Compound & Symmetry & Case & Method & Remark & Result \\
\hline
HfCo4Ge6 & I-42m & +1% [110] uniaxial strain, lateral dimensions fixed & DFT (LDA) & - & N(E) within ~0.4 eV of EF 0.524 states/eV per atom \\
BeZrIrAl & P42/mmc & - & r²SCAN-L & - & N(E) within ~0.4 eV of EF 0.423 states/eV per atom \\
Nb3GeO6 & P6322 & +1.6% biaxial strain in the (0001) plane & DFT (r2SCAN) & - & N(E) within ~0.4 eV of EF 0.439 states/eV per atom; E(ε) − E(0) 8.822 meV atom⁻¹; half-trace of the in-plane stress tensor (compression negative) 6.903 GPa \\
Ti8Fe6IrPt & I4/mmm & -1% biaxial strain in the (110) plane & DFT-PBEsol & - & N(E) within ~0.4 eV of EF 0.785 states/eV per atom; E(ε) − E(0) 3.299 meV atom⁻¹; half-trace of the in-plane stress tensor (compression negative) -3.961 GPa \\
Ag3GeS4 & Pmn21 & +2% uniaxial strain along [001] & DFT (LDA) & - & N(E) within ~0.4 eV of EF 0.584 states/eV per atom \\
La2Zn17 & R-3m & - & hybrid DFT (HSE06) & - & N(E) within ~0.4 eV of EF 0.212 states/eV per atom \\
Fe2CoNiGe8 & Immm & under biaxial strain of -0.8% in the (010) plane & DFT-PBEsol & - & N(E) within ~0.4 eV of EF 0.399 states/eV per atom; DOS spin polarization near EF 18.69 %; largest atomic spin magnetic moment 0.596 μ_B; E(ε) − E(0) 2.096 meV atom⁻¹; half-trace of the in-plane stress tensor (compression negative) -2.594 GPa \\
MgMnRu2 & R-3m & under biaxial strain of +3% in the (0001) plane & hybrid DFT (HSE06) & - & N(E) within ~0.4 eV of EF 0.631 states/eV per atom; DOS spin polarization near EF -28.88 %; largest atomic spin magnetic moment 3.859 μ_B \\
Ti7CoCu8 & Pmm2 & under uniaxial strain of -1.5% in the [001] direction & DFT-PBEsol & - & N(E) within ~0.4 eV of EF 0.685 states/eV per atom; E(ε) − E(0) 1.085 meV atom⁻¹; applied uniaxial stress (σ > 0 for tension) -1.575 GPa \\
ordered BaCoSi0.25Ge0.75 & I4mm & under biaxial strain of +0.5% in the (001) plane & DFT-PBEsol & - & N(E) within ~0.4 eV of EF 0.797 states/eV per atom; E(ε) − E(0) 0.350 meV atom⁻¹; half-trace of the in-plane stress tensor (compression negative) 0.441 GPa \\
Co2Ni3PtGe6 & Pm & - & DFT-PBEsol & - & N(E) within ~0.4 eV of EF 0.351 states/eV per atom \\
ordered Pb3CdTe0.5S0.5Se3 & I4mm & - & MS-B86bl & - & N(E) within ~0.4 eV of EF 0.054 states/eV per atom \\
Fr9Bi2Sb & Immm & under biaxial strain of -2.25% in the (010) plane & DFT-PBEsol & - & N(E) within ~0.4 eV of EF 0.538 states/eV per atom; E(ε) − E(0) 1.023 meV atom⁻¹; half-trace of the in-plane stress tensor (compression negative) -0.142 GPa \\
Ta3W2Co & Cmmm & on the lattice of Ta3W2Mo & DFT-PBEsol & - & N(E) within ~0.4 eV of EF 0.783 states/eV per atom; DOS spin polarization near EF 10.01 %; largest atomic spin magnetic moment 0.992 μ_B \\
HfWN2 & P-6 & - & rev-vdW-DF2 & - & N(E) within ~0.4 eV of EF 0.169 states/eV per atom \\
ordered Hf0.25Zr0.25Ti1.5Ge & Amm2 & - & optB88-vdW & - & N(E) within ~0.4 eV of EF 0.982 states/eV per atom \\
In7Ge5 & Pmm2 & - & r²SCAN+SOC & - & N(E) within ~0.4 eV of EF 0.402 states/eV per atom \\
Co2O3 & Ia-3 & in the unit cell of Mn2O3 & DFT-PBEsol & - & N(E) within ~0.4 eV of EF 0.952 states/eV per atom; DOS spin polarization near EF -52.08 %; largest atomic spin magnetic moment 1.612 μ_B \\
ordered Hf0.75Ti0.25Se2 & R-3m & in the unit cell of Hf3TiS8 & DFT (LDA) & - & N(E) within ~0.4 eV of EF 0.221 states/eV per atom \\
Cd7S5SeTe & R3m & at p = 4.5 GPa & DFT-PBEsol & - & N(E) within ~0.4 eV of EF 0.131 states/eV per atom \\
Mg2VTaN4 & P2/m & - & BEEF-vdW & - & N(E) within ~0.4 eV of EF 0.376 states/eV per atom; largest atomic spin magnetic moment 1.124 μ_B \\
Ir2CoPdSi2 & P3m1 & -2% biaxial strain in the (0001) plane & DFT-PBEsol & - & N(E) within ~0.4 eV of EF 0.636 states/eV per atom; DOS spin polarization near EF -26.99 %; largest atomic spin magnetic moment 1.173 μ_B; E(ε) − E(0) 13.34 meV atom⁻¹; half-trace of the in-plane stress tensor (compression negative) -8.125 GPa \\
C18H8N4Te2 & C2/m & at 1 GPa & DFT (r2SCAN) & - & N(E) within ~0.4 eV of EF 0.124 states/eV per atom \\
Ta2CoIrGe2 & Pmc21 & under biaxial strain of +1.2% in the (100) plane & r²SCAN-L & doubtful: the average over energy may be far from the value at the Fermi level itself, and can even change the other way & N(E) within ~0.4 eV of EF 0.427 states/eV per atom \\
In2AlN2Sb & P3m1 & - & DFT-PBEsol & doubtful & N(E) within ~0.4 eV of EF 0.210 states/eV per atom \\
TiW2CrN4 & P3m1 & under biaxial strain of -2.4% in the (0001) plane & DFT (r2SCAN) & - & N(E) within ~0.4 eV of EF 0.483 states/eV per atom; E(ε) − E(0) 28.58 meV atom⁻¹; half-trace of the in-plane stress tensor (compression negative) -20.42 GPa \\
Ba3CaSn2O9 & P-3m1 & under biaxial strain of -3% in the (10-10) plane & MS2 & - & N(E) within ~0.4 eV of EF 0.775 states/eV per atom \\
V3Nb3Ge2Si & P-62m & no spin & DFT-PBEsol & - & N(E) within ~0.4 eV of EF 1.007 states/eV per atom; ΔE with respect to the FM-initialized state 13.33 meV per V atom \\
ordered Ti3Mo0.5W0.5Fe2 & I4/mmm & - & mBEEF & - & N(E) within ~0.4 eV of EF 0.619 states/eV per atom \\
WTiSn2Se8 & C2/m & - & DFT (LDA) & - & N(E) within ~0.4 eV of EF 0.517 states/eV per atom \\
CdMnGe & P4/nmm & - & HSEsol & - & N(E) within ~0.4 eV of EF 0.252 states/eV per atom; largest atomic spin magnetic moment 4.236 μ_B \\
Sc4MnRu & Pmmn & - & DFT-PBEsol & - & N(E) within ~0.4 eV of EF 1.199 states/eV per atom; DOS spin polarization near EF -34.60 %; largest atomic spin magnetic moment 2.604 μ_B \\